Simulation summary

amorphous In-Zn mixed oxide with a molar In-to-Zn ratio of 1:3, O atom (bonded to 1 In and 3 Zn; 2.75 Å from the defect) at interstitial H (charge -1; as a hydroxyl; nearest metals Zn at 2.3 Å, Zn at 2.4 Å, Zn at 2.4 Å, In at 2.7 Å and Zn at 2.8 Å) / LAK on r²SCAN geometries (remark: such values missed their lab check; a learned potential made the glass; it may ionize in a larger cell; metals trap two of the electrons, and in HSE06 such forms are almost never as stable as charge +1; includes a lasting rearrangement of the glass) / electric quadrupole coupling constant C_Q of the O-17 nucleus: -2.37 MHz
Al (space group Fm-3m), solute Si on the (111) surface, unreconstructed, with the B step (close-packed, with a triangular microfacet), on the vicinal (332) surface with terraces 13.1 Å wide, one Si per 8.5 Å of step, relative to Si in place of a top-layer Al atom in the terrace's middle / RPBE on rescaled PBEsol geometries (remark: not checked against measurements; sensitive to the k-mesh) / site energy of the solute embedded in the step edge in place of one aluminum atom: -0.10 eV / site energy for substitution of a top-layer Al atom at the foot of the step: 0.12 eV / site energy as a step-attached adatom (extra Al atom referenced to the bulk): -0.34 eV / site energy of the solute adsorbed on the terrace, with a bulk reservoir for the extra aluminum atom: 0.25 eV
amorphous In-Ga oxide (In:Ga = 2:1), Ga atom (bonded to 4 O; 2.76 Å from the defect) at interstitial H (charge -1; as a hydroxyl; nearest metals Ga at 2.4 Å, In at 2.6 Å, Ga at 2.8 Å, In at 3.0 Å and In at 3.1 Å) / r²SCAN (remark: such values missed their lab check; a learned potential made the glass; metals trap two of the electrons, and in HSE06 such forms are almost never as stable as charge +1) / nuclear quadrupole coupling constant C_Q of ⁷¹Ga: -16.5 MHz / quadrupolar asymmetry parameter η$_Q$: 0.86
rearranged amorphous Al2O3 with OH, then modified by adding 3.6 HCl per nm², recoil ejection of AlCl(OH2) from the surface, single trajectory, 10.38 eV kick to the whole AlCl(OH2) group along the outward normal (3 Al-O surface bonds, Al 1.47 Å below the topmost atom), 1.11 nm² cell at 0 K, fragment taken as the kicked atoms with the ligands they carried, less any lost on the way / r²SCAN molecular dynamics (remark: may be off, as the trajectory didn't conserve energy well; a learned potential made the glass) / inward force on the departing fragment at 141.47 fs: 0.53 eV/Å / inward force on the departing fragment at 189.79 fs: 0.88 eV/Å / inward force on the departing fragment at 247.18 fs: 3.37 eV/Å
amorphous In-Ga mixed oxide with a molar In-to-Ga ratio of 1:2, O atom (bonded to 1 In and 2 Ga; 3.48 Å from the defect) at an O vacancy (charge +2; the missing O was bonded to 2 In and 1 Ga; nearest metals Ga at 2.0 Å, In at 2.1 Å, In at 2.5 Å, In at 3.0 Å and In at 3.2 Å) / HSE06 on r²SCAN geometries (remark: such values missed their lab check; a learned potential made the glass) / electric quadrupole coupling constant C_Q of the O-17 nucleus: 6.51 MHz
OH-terminated amorphous InGaZnO$_4$ (6.9 OH nm⁻²), band of the umbrella of CH3 bonded to C (one mode per cell) at the reacting site before the step O-H* + O-ZnEt* → (O)2Zn* + C2H6 (earlier: ZnEt2 binds at O-H and loses Et as C2H6), A$_{cell}$ = 1.2 nm² / GGA-PBEsol (remark: not checked against measurements; one small patch, and a learned potential made the glass) / infrared intensity per cell for polarization perpendicular to the surface: 2.0 km/mol
surface step Si$_3$H$_8$* → SiH$_3$SiH$_2$* + SiH$_3$* on Si-terminated tetragonal WSi$_2$(112) with a preadsorbed O coverage of 12.9 nm⁻², lateral cell area: 1.24 nm² / harmonic transition-state theory on optB88-vdW//rev-vdW-DF2 (remark: the same calculation in rev-vdW-DF2 missed its lab check on clean surfaces' barriers; the surface itself rearranges; the layer rearranges into a higher form than its reference, and a lower one may exist; may include a further rebuilding of the surface; a lower path may have been missed; no saddle, and the path may rise further) / 300 °C reverse rate constant per site at unit coverages, log10(k/s⁻¹): -15.2 / log10 of the reactive sticking probability at 300 °C, assuming no blocking by the layer: -25.9
the aqueous cleavage of the Si-C bond of Si(CH3)(OH)2-CH3 (a cluster model of a low-k organosilicate) by water, 3 further explicit waters, in pure water, dissociative path / ωB97M-V/SMD//B3LYP-D4 (remark: this method missed its lab check) / gas-phase electronic term ΔE‡_gas of the Gibbs energy of activation at 25 °C: 154.6 kJ mol⁻¹ / solvation contribution to the Gibbs free energy of activation (implicit solvent, 25 °C): 2.9 kJ mol⁻¹ / contribution of the zero-point energy change to the free energy of activation at 25 °C: -1.3 kJ mol⁻¹ / thermal enthalpy correction to ΔG‡ (excluding ZPE) at 25 °C: -3.7 kJ mol⁻¹ / entropy term (-TΔS) of the free energy barrier at 25 °C: 50.3 kJ mol⁻¹
bare molybdenum (110) substrate, band of the bend of NH bonded to C and two Mo (the 2nd highest in wavenumber of 3 such; one mode per cell) at the reacting site after the step aniline → NHPh* + H* (aniline dissociates at a bond to H), A$_{cell}$ = 1.1 nm² / r²SCAN+rVV10 (remark: not checked against measurements; the product may have lower forms) / infrared intensity per cell for polarization perpendicular to the surface: 11 km/mol
(CH$_3$)$_3$CNH$_2$* → CH$_3$C(CH$_2$)(CH$_3$)NH$_2$* + H* on Ir(111) with 2.5 Me-amd per nm², 1.61 nm² cell, Me-amd: N,N'-dimethylacetamidinate / RPBE//rev-vdW-DF2 (remark: the reactant is unbound in this method, so this means little) / E$_{TS}$ − E$_{IS}$, with the adsorbed reactant as initial state: 1.00 eV
free-standing ($\bar{1}$11) slab of monoclinic (P21/c) ZrO$_2$ with 6 cation layers, 1 Zr of the second cation layer replaced by Ba, with 1 O vacancy, per 44 Å² cell, no adsorbates / r²SCAN on r²SCAN+rVV10 geometries (remark: not checked against measurements) / incorporation energy per Ba dopant from rocksalt BaO, with monoclinic ZrO$_2$ as by-product: 1.497 eV per Ba / change in E$_{vac}$(dopant side) − E$_{vac}$(far side) due to doping: -0.41 eV
intermediate complex in the ligand exchange WBr5 + AlI3 → WBr4I + AlBrI2 in the gas phase, doublet, old and new bonds both present / ωB97M-V//ωB97X-D3(BJ) (remark: not checked against measurements; strong spin-orbit coupling is left out) / relative enthalpy ΔH at 298 K (isolated reactants taken as zero): -94.7 kJ mol⁻¹
diffusion of the pair of substitutional Cl and a vacancy on Si sites along the coincidence interface of Si-terminated NiSi2(111) with Ti-terminated TiN(111), 7:12 surface unit cells, twist angle 10.9°, in-plane strain in TiN of -2.8% and -2.8% / r²SCAN (remark: this method missed its lab check; an idealized interface) / migration barrier along [$\bar{1}$01]: 2.70 eV / migration barrier along [1$\bar{2}$1]: 2.70 eV / minimum migration barrier over directions, relative to the bulk value: 0.90 eV / migration barrier in the easiest direction minus the bulk's, plus the segregation energy: 0.04 eV
gaseous As(iPr)3, name: triisopropylarsine / G0W0@ωB97X-D3(BJ)//ωB97X-D3(BJ) / binding energy of occupied level 1, counted from the highest, with levels of like energy grouped: 8.1 eV / binding energy of occupied level 2, counted from the highest, with levels of like energy grouped: 9.8 eV / binding energy of occupied level 3, counted from the highest, with levels of like energy grouped: 12.0 eV / binding energy of occupied level 4, counted from the highest, with levels of like energy grouped: 12.3 eV / binding energy of occupied level 5, counted from the highest, with levels of like energy grouped: 13.6 eV / binding energy of occupied level 6, counted from the highest, with levels of like energy grouped: 14.0 eV
SiH$_2$Cl adsorbed on Si-terminated IrSi(011) (b < a < c) precovered with 19.1 Ir nm⁻², lateral cell area: 1.57 nm² / optB88-vdW//rev-vdW-DF2 (remark: the same calculation in rev-vdW-DF2 missed its lab check on clean surfaces; an adsorbed state may be short-lived) / formation energy taking SiH$_4$(g), HCl(g) and H$_2$(g) as reference states: -2.67 eV / adsorption energy relative to that on the clean surface (positive = destabilized): -0.35 eV
wurtzite ZnO, Rh atom occupying a Zn lattice site, charge 0, spin 3/2, about C3v symmetry, nucleus: O with 4 Zn at 1.96 to 1.98 Å, 5.01 Å from the atom with the most spin, mean of 6 alike / DD-PBE0 on HSE06 geometries / isotropic hyperfine parameter a for ¹⁷O: -0.94 MHz / ¹⁷O dipolar hyperfine coupling T (A∥ = a$_{iso}$ + 2T): -0.21 MHz / net spin within the atom's Voronoi cell: 0.003 electrons
adsorbed CH$_3$NC(CH$_3$)NCH$_2$ on Ni–Si-terminated NiSi(010) (lattice constants ordered b < a < c) / detailed balance with unit sticking on RPBE//rev-vdW-DF2 (remark: the same calculation in rev-vdW-DF2 missed its lab check on binding energies) / log₁₀ of the desorption rate coefficient in s⁻¹ at 200 °C: -4.6 / log₁₀ of the desorption rate coefficient in s⁻¹ at 300 °C: -0.4 / log₁₀ of the desorption rate coefficient in s⁻¹ at 400 °C: 2.6
amorphous Ga-Zn oxide (Ga:Zn = 1:2), 21 O atoms (those within 4 Å of the defect) at an O vacancy with one H 3.9 Å away (charge -1; as H on metal; the missing O was bonded to 4 Zn; the metals nearest to the vacant site are Zn at 1.6 Å, Zn at 1.8 Å, Zn at 1.9 Å, Zn at 2.1 Å and Zn at 2.9 Å) / r²SCAN (remark: not checked against measurements; a learned potential made the glass; it may ionize in a larger cell; metals trap two of the electrons, and in HSE06 such forms are almost never as stable as charge +1; without the cell's charged background, about 0.2 eV higher per unit of positive charge) / site-averaged initial-state O 1s CLBE shift relative to the same sites without the defect: -0.14 eV
hydroxylated m-HfO$_2$($\bar{1}$11) with 2.3 terminal and 2.3 bridging OH groups per nm², reaction O-SiH2(NEt2)* + H2O → O-SiH2(OH)* + HNEt2 (co-reactant's ligand exchange; following O-H* + SiH2(NEt2)2 → O-SiH2(NEt2)* + HNEt2; the grafted Si is bonded to one O of the surface), lateral cell area of 1.31 nm² / r²SCAN+rVV10 (remark: not checked against measurements; the by-product is still bonded) / ΔE$_{rxn}$ from the separated reactants to the adsorbed products, prior to desorption: -0.62 eV / energy cost of desorbing the gaseous product from the surface: 0.17 eV
tetragonal GeO$_2$, Zn atom occupying a Ge lattice site, charge -1, spin 1/2, about D2h symmetry, nucleus: O with 2 Ge at 1.84 to 1.87 Å and 1 Zn at 1.95 Å, 1.95 Å from the atom with the most spin, mean of 4 alike / PBEsol on HSE06 geometries (remark: not a gapped ground state in this method) / isotropic hyperfine parameter a for ¹⁷O: -20.9 MHz / ¹⁷O dipolar hyperfine coupling T (A∥ = a$_{iso}$ + 2T): -18.3 MHz / ¹⁷O quadrupolar coupling constant C$_Q$: 7.79 MHz / net spin within the atom's Voronoi cell: 0.125 electrons
the gas-phase oxidative addition Ni(CO)3 + HF → NiHF(CO)3 / ωB97X-D3(BJ) (remark: the path may end in a higher isomer of the product) / product F-H distance for the bond that was broken: 3.28 Å / Mayer bond index for the cleaved F-H bond in the product: 0.03 / new Ni–F bond length in the product: 1.84 Å / Mayer's bond order for the new nickel-fluorine bond in the reaction product: 0.74 / new Ni–H bond length in the product: 1.44 Å / Mayer's bond order for the new nickel-hydrogen bond in the reaction product: 0.84
β-Ga$_2$O$_3$ (space group C2/m, #12), vacancy–Al complex ($\mathrm{V_{O}}$–$\mathrm{Al_{Ga}}$), CN(O site) = 3 Ga at 1.91 Å on average, CN(Ga site) = 6 O at 2.00 Å on average, total moment 0 μ_B in the +2 charge state and 1 μ_B in the +1 charge state, using the metastable structure of the +2 charge state / r²SCAN (remark: one charge is never the lowest (negative U); the pair isn't bound at some charges; one vibration describes it poorly; such values missed their lab check) / HR factor, q = +2, starting at the q = +1 geometry: 89 / effective phonon frequency ħΩ for charge state +2 in the +2/+1 configuration coordinate diagram: 17 meV / effective phonon frequency ħΩ for charge state +1 in the +2/+1 configuration coordinate diagram: 22 meV
amorphous In-Zn mixed oxide with a molar In-to-Zn ratio of 1:5, O atom (bonded to 2 In and 2 Zn; 2.96 Å from the defect) at an O vacancy holding two H (charge 0; as two H on metals; the missing O was bonded to 4 Zn; nearest metals Zn at 1.7 Å, Zn at 2.0 Å, Zn at 2.1 Å, Zn at 2.6 Å and In at 3.1 Å) / HSE06 on r²SCAN geometries (remark: such values missed their lab check; a learned potential made the glass) / electric quadrupole coupling constant C_Q of the O-17 nucleus: 2.28 MHz
SiO$_2$ layer on Si(001) (model no. 3), Si dangling bond (backed by three Si, a centre of the Pb family) near the interface, 0.9 Å into the Si from interface 1, total charge 0, reaction: Si-H + H′2 → Si-H′ + HH′ / HISS (remark: one path at one site in one model; the same calculation in HSE06 missed its lab check) / initial-state energy relative to the isolated neutral passivated site and gas-phase H$_2$: 0.11 eV / E(TS) w.r.t. isolated passivated site (q = 0) + gas-phase H$_2$: 2.89 eV / E$_{final}$ − [E(isolated neutral passivated site) + E(H$_2$, gas)]: 0.23 eV
C on Si's site with added H near the interface of pseudomorphic Si0.75Ge0.25 on Si(001), Si$_{0.75}$Ge$_{0.25}$ side of interface 1, d = 3.4 Å / r²SCAN (remark: one site in one model; not checked against measurements) / E$_{bind}$ of H (isolated-atom reference, positive = stable against loss of the atom), same charge 0 with and without the atom: 1.81 eV / binding energy relative to an isolated H atom (positive if bound) with the Fermi level at the valence band maximum of Si$_{0.75}$Ge$_{0.25}$: 1.81 eV / binding energy with respect to free atomic hydrogen for a mid-gap Fermi level in Si$_{0.75}$Ge$_{0.25}$ (positive means favourable): 1.81 eV / BE w.r.t. free H atom (positive = bound, E$_F$ at Si$_{0.75}$Ge$_{0.25}$ CB edge): 1.86 eV
HfO$_2$/SiO$_2$/Si$_{0.75}$Ge$_{0.25}$(001) (channel strained to Si), O atom (bonded to 2 Si at 1.61 to 1.63 Å with an angle of 149°; 2.2 Å from the defect's centre; at the Si0.75Ge0.25/SiO2 interface at the channel's lower face) at a Si dangling bond (backed by two Ge and one O) with added Br (charge 0; 0.6 Å into the amorphous SiO2 from the Si0.75Ge0.25/SiO2 interface at the channel's lower face) in a stack / r²SCAN ΔSCF on HSE06 geometries (remark: atoms' shifts narrowly missed their lab check; one small model of the interface; the alloy is an ordered stand-in) / O 1s core-level shift relative to the mean binding energy inside the defect-free amorphous SiO$_2$ on the channel's upper face: -1.11 eV
surface obtained from the bare (111) face of bixbyite-structured Y$_2$O$_3$ by exchanging 3.1 O per nm² for 2 Br apiece, A = 1.94 nm² per surface cell / HSE06//r²SCAN+rVV10 (remark: a rebuilt layer, which a real surface needn't reach) / valence band edge of the top half of the slab, referenced to the vacuum level: -7.93 eV / LUMO energy of the top half of the slab with respect to the vacuum level: -2.79 eV
bare Ta(110) slab, C atom (bonded to 3 H and N; one of 4 alike) of intact adsorbed SiMe2(NMe2)2, areal coverage of 0.81 per square nanometer / PBEsol ΔSCF on r²SCAN+rVV10 geometries (remark: not checked against measurements; at best metastable, as a reacted form is lower) / C 1s CLS (reference: C bonded to 3 H and N in gaseous BDMADMS, adsorbate-free surface WF added): -0.17 eV
amorphous In-Ga-Zn oxide (In:Ga:Zn = 3:1:1), O atom (bonded to 2 In and 1 Zn; 2.79 Å from the defect) at an O vacancy (charge +2; the missing O was bonded to 3 In and 1 Zn; nearest metals In at 2.5 Å, In at 2.6 Å, Zn at 2.7 Å, In at 2.9 Å and In at 3.4 Å) / r²SCAN (remark: such values missed their lab check; a learned potential made the glass) / electric quadrupole coupling constant C_Q of the O-17 nucleus: 2.87 MHz / quadrupolar asymmetry parameter η$_Q$: 0.52
aqueous conversion of [Zn(C3H4N2)3(H2O)3]²⁺ (octahedral, singlet, ligand bound by 3 ring N, protonated at ring N ×3) to [Zn(C3H4N2)3(H2O)]²⁺ (tetrahedral, singlet, ligand bound by 3 ring N, protonated at ring N ×3), balanced by liquid water; ligand, in any protonation state: imidazole / r²SCAN-D4/SMD//B3LYP-D4 with no outer waters (remark: not checked against measurements) / ΔG°(25 °C): -15.4 kJ mol⁻¹
O vacancy in amorphous In–Ga–Zn–O with a cation ratio In:Ga:Zn of 3:1:2, 168-atom model no. 4 / r²SCAN + transition-state theory (remark: a learned potential made the glass; not checked against measurements; corrected for the glass's own relaxation) / log10 of the diffusion pre-exponential factor D$_0$ in cm²/s, charge state +2, 100 to 400 °C: -0.5
amorphous In-Zn mixed oxide with a molar In-to-Zn ratio of 5:1, In atom (with a share of the trapped electrons; neighbours O at 2.10, 2.15, 2.19, 2.33 and 2.60 Å; nearest metal In at 3.10 Å; 1.85 Å from the defect) at an O vacancy (charge 0; the missing O was bonded to 3 In; nearest metals In at 1.7 Å, In at 1.8 Å, In at 2.1 Å, In at 3.5 Å and In at 3.8 Å) / r²SCAN (remark: such values missed their lab check, which had only other elements; a learned potential made the glass; it may ionize in a larger cell) / ¹¹⁵In nuclear quadrupole coupling constant (C_Q): 226 MHz / quadrupolar asymmetry parameter η$_Q$: 0.37